Q: What does ωB97M-V//r2SCAN+rVV10 give for the reaction Al* + F* + CH4(g) → Al(CH3)* + HF(g) at a top Al atom (originally bonded to 5 F) on α-AlF3(11-20) (1.39 nm² cell) (remark: not checked against measurements)?
A: The reaction energy of the ligand's uptake is 1.78 eV.

Task: estimate the RPBE//r2SCAN+rVV10 result for the reaction Zr* + F* + Hhfac(g) → Zr(hfac)* + HF(g) at a top Zr atom (originally bonded to 6 F) on β-ZrF4(-111) slab (1.80 nm² cell) (remark: not checked against measurements).
Answer: reaction energy of the ligand's uptake 0.65 eV

Q: What does ωB97M-V//r2SCAN+rVV10 give for the reaction SnCl2* + F* + HCl(g) → SnCl3* + HF(g) at a top Sn atom (originally bonded to 5 O and 1 F) on surface-fluorinated rutile-type SnO2(110) with an areal F density of 9.3 nm⁻² (1.29 nm² cell) (remark: not checked against measurements; a state may be metastable; sensitive to the slab's thickness)?
A: The reaction energy of the ligand's uptake is -0.09 eV.

Q: What does rev-vdW-DF2//r2SCAN+rVV10 give for the reaction In* + F* + HCOOH(g) → In(HCOO)* + HF(g) at a top In atom (originally bonded to 3 O and 3 F) on fluorinated In2O3(111) surface of the bixbyite phase at a F coverage of 3.4 nm⁻² (1.78 nm² cell) (remark: not checked against measurements; a state may be metastable)?
A: The reaction energy of the ligand's uptake is 0.07 eV.

Q: What does HSE06-D3(BJ)//r2SCAN+rVV10 give for the reaction Mn* + CO(g) → Mn(CO)* at a top Mn atom (originally bonded to 5 Cl) on MnCl2(10-14) (1.58 nm² cell) (remark: not checked against measurements)?
A: The reaction energy of the ligand's uptake is -0.37 eV.

Q: What does RPBE//r2SCAN+rVV10 give for the reaction Ga(acac)2* + F* + Hacac(g) → Ga(acac)3* + HF(g) at a top Ga atom (originally bonded to 5 F) on GaF3(01-12), fivefold site (2.01 nm² cell) (remark: not checked against measurements; a state may be metastable)?
A: The reaction energy of the ligand's uptake is 1.57 eV.

Q: What does r2SCAN+rVV10 give for the reaction Hf(OCH3)* + F* + Si(CH3)3(OCH3)(g) → Hf(OCH3)2* + SiF(CH3)3(g) at a top Hf atom (originally bonded to 6 F) on amorphous HfF4 model (1.39 nm² cell) (remark: not checked against measurements; one site of one small amorphous model)?
A: The reaction energy of the ligand's uptake is -0.47 eV.

Q: What does r2SCAN+rVV10 give for the reaction La* + F* + Zn(C2H5)2(g) → La(C2H5)* + ZnF(C2H5)(g) at a top La atom (originally bonded to 9 F) on LaF3(0001) (1.33 nm² cell) (remark: not checked against measurements)?
A: The reaction energy of the ligand's uptake is 1.68 eV.

Task: estimate the HSE06-D3(BJ)//r2SCAN+rVV10 result for the reaction Al(OCH3)2* + F* + CH3OH(g) → Al(OCH3)3* + HF(g) at a top Al atom (originally bonded to 2 O and 2 F) on a-Al2O3 with 7.2 F/nm² (1.11 nm² cell) (remark: not checked against measurements; a state may be metastable; one patch of a glass that a learned potential made; the surface is metastable, as it has a lower form).
Answer: reaction energy of the ligand's uptake 0.87 eV

Task: estimate the RPBE//r2SCAN+rVV10 result for the reaction Hf* + NH3(g) → Hf(NH3)* at a top Hf atom (originally bonded to 5 F and 1 O) on a-HfO2 with 6.7 F/nm² (1.19 nm² cell) (remark: not checked against measurements; a state may be metastable; one patch of a glass that a learned potential made; the surface is metastable, as it has a lower form).
Answer: reaction energy of the ligand's uptake -0.37 eV

Q: What does rev-vdW-DF2//r2SCAN+rVV10 give for the reaction Ga(CH3)* + F* + CH4(g) → Ga(CH3)2* + HF(g) at a top Ga atom (originally bonded to 3 F and 2 O) on F-terminated β-Ga2O3(010) (11.6 F/nm²) (1.37 nm² cell) (remark: not checked against measurements; a state may be metastable; the surface is metastable, as it has a lower form)?
A: The reaction energy of the ligand's uptake is 1.87 eV.

Task: estimate the RPBE//r2SCAN+rVV10 result for the reaction ZnCl2* + THF(g) → ZnCl2(THF)* at a top Zn atom (originally bonded to 3 O) on bare wurtzite ZnO(10-10) (1.34 nm² cell) (remark: not checked against measurements; a state may be metastable).
Answer: reaction energy of the ligand's uptake -0.13 eV